r²SCAN predicts that orthorhombic AlCuCoHf (Pmm2, orthorhombic) (at the lattice parameters of TiCoCuAl) has a mean distance to the nearest neighbour of 2.379 Å and a mean distance from the Hf site to its 12 nearest neighbours of 2.686 Å.
PBE gives BaSrZr2O6 (Amm2) (+2.4% biaxial strain in the (100) plane, other dimensions held) a mean distance to the nearest neighbour of 2.224 Å, a shortest distance from O to its first shell of neighbours of 2.082 Å and a longest distance from O to its first shell of neighbours of 2.232 Å.
PBEsol predicts that a nanosheet of MoSe2 (molybdenum diselenide) has a mean distance to the nearest neighbour of 2.514 Å, a height between the outermost atoms of 3.327 Å, a lattice constant a of 3.265 Å and a mean distance from the Mo site to its 6 nearest neighbours of 2.514 Å.
PBEsol predicts that cubic AuNi7 (Fm-3m, cubic) (shear strain of +4.5% between the [110] and [001] directions) has a mean distance to the nearest neighbour of 2.478 Å, a shortest distance from Ni to its first shell of neighbours of 2.478 Å and a longest distance from Ni to its first shell of neighbours of 2.558 Å.
PBEsol gives tetragonal PdCs2F4 (I4/mmm, tetragonal) (at the lattice parameters of Cs2CuF4) a mean distance to the nearest neighbour of 2.344 Å and a mean distance from the Pd site to its 6 nearest neighbours of 2.126 Å.
PBE gives a sheet of VPbPCl (on the lattice of TaPbPCl) a mean distance to the nearest neighbour of 2.498 Å, a height between the outermost atoms of 5.676 Å and a mean distance from the V site to its 6 nearest neighbours of 2.438 Å.
r²SCAN predicts that Mo3InTe3 (P63/m) (+3% biaxial strain in the (0001) plane, other dimensions held) has a mean distance to the nearest neighbour of 2.880 Å, a shortest distance from Mo to its first shell of neighbours of 2.638 Å and a longest distance from Mo to its first shell of neighbours of 2.892 Å.
r²SCAN gives monoclinic SnCoNa2O4 (C2/m, monoclinic) ((001)-plane biaxial strain: +2%, cell clamped out of plane) a mean distance to the nearest neighbour of 2.173 Å, a shortest distance from Co to its first shell of neighbours of 2.147 Å and a longest distance from Co to its first shell of neighbours of 2.207 Å.
LDA gives trigonal ScLa3O6 (P3m1, trigonal) (at the lattice parameters of La3GdO6) a mean distance to the nearest neighbour of 2.301 Å and a mean distance from the Sc site to its 4 nearest neighbours of 2.171 Å.
PBE predicts that orthorhombic MnCu2GeS4 (Pmn2_1, orthorhombic) (shear strain of +1.5% between the [001] and [100] directions) has a mean distance to the nearest neighbour of 2.297 Å, a shortest distance from Cu to its first shell of neighbours of 2.300 Å and a longest distance from Cu to its first shell of neighbours of 2.329 Å.
PBE gives rhombohedral SnCdTe3 (R3m, rhombohedral) (+4.5% strain along [1-100], no Poisson relaxation) a mean distance to the nearest neighbour of 2.981 Å, a shortest distance from Cd to its first shell of neighbours of 2.910 Å and a longest distance from Cd to its first shell of neighbours of 3.962 Å.
r²SCAN gives a sheet of BiSc3Se3Te3 a mean distance to the nearest neighbour of 2.754 Å, a height between the outermost atoms of 7.135 Å, a lattice constant a of 4.068 Å, a lattice constant b of 7.118 Å and a mean distance from the Sc site to its 6 nearest neighbours of 2.861 Å.
r²SCAN gives In4AlAs5 (R3m) (+1.5% shear strain between [0001] and [1-100]) a mean distance to the nearest neighbour of 2.581 Å, a shortest distance from As to its first shell of neighbours of 2.451 Å and a longest distance from As to its first shell of neighbours of 2.657 Å.
r²SCAN predicts that monoclinic Pt4SiGe3 (Pm, monoclinic) ((001)-plane biaxial strain: +3%, cell clamped out of plane) has a mean distance to the nearest neighbour of 2.472 Å, a shortest distance from Pt to its first shell of neighbours of 2.392 Å and a longest distance from Pt to its first shell of neighbours of 3.131 Å.
PBE gives cubic GaGe (F-43m, cubic) (at the lattice parameters of SnGe) a mean distance to the nearest neighbour of 2.687 Å and a mean distance from the Ga site to its 4 nearest neighbours of 2.687 Å.
PBEsol gives monoclinic AlBAs2 (Cm, monoclinic) ((001)-plane biaxial strain: +1.5%, cell clamped out of plane) a mean distance to the nearest neighbour of 2.152 Å, a shortest distance from As to its first shell of neighbours of 1.963 Å and a longest distance from As to its first shell of neighbours of 2.634 Å.
r²SCAN gives monoclinic Si4GeSn3 (P2, monoclinic) ((001)-plane biaxial strain: -3%, cell clamped out of plane) a mean distance to the nearest neighbour of 2.437 Å, a shortest distance from Sn to its first shell of neighbours of 2.530 Å and a longest distance from Sn to its first shell of neighbours of 2.682 Å.
r²SCAN predicts that SrSc2TiO6 (R32) (on the lattice of BaSc2TiO6) has a mean distance to the nearest neighbour of 1.978 Å and a mean distance from the Sr site to its 3 nearest neighbours of 2.384 Å.
r²SCAN gives rhombohedral Al2SrB2O7 (R32, rhombohedral) (at the lattice parameters of BaAl2B2O7) a mean distance to the nearest neighbour of 1.570 Å and a mean distance from the Sr site to its 6 nearest neighbours of 2.666 Å.
PBE predicts that a nanosheet of Ti3Se5S (both in-plane lattice constants changed by +1.5%) has a mean distance to the nearest neighbour of 2.511 Å, a height between the outermost atoms of 3.078 Å, a shortest distance from Ti to its first shell of neighbours of 2.428 Å and a longest distance from Ti to its first shell of neighbours of 2.592 Å.
PBEsol predicts that cubic AlP (aluminium phosphide) (Pa-3, cubic) (at the lattice parameters of AlAs) has a mean distance to the nearest neighbour of 2.363 Å and a mean distance from the P site to its 4 nearest neighbours of 2.477 Å.
PBEsol predicts that Co2Ag3Cu (P2/m) (+0.75% shear strain between [100] and [010]) has a mean distance to the nearest neighbour of 2.563 Å, a shortest distance from Ag to its first shell of neighbours of 2.623 Å and a longest distance from Ag to its first shell of neighbours of 2.833 Å.
r²SCAN gives rhombohedral SnAl3Pd4 (R3, rhombohedral) (at the lattice parameters of Pd4Al3Ge) a mean distance to the nearest neighbour of 2.541 Å and a mean distance from the Sn site to its 13 nearest neighbours of 2.826 Å.
r²SCAN predicts that hexagonal HfBaSi3O9 (P-6c2, hexagonal) ((0001)-plane biaxial strain: +1.6%, cell clamped out of plane) has a mean distance to the nearest neighbour of 1.744 Å, a shortest distance from Ba to its first shell of neighbours of 2.843 Å and a longest distance from Ba to its first shell of neighbours of 2.843 Å.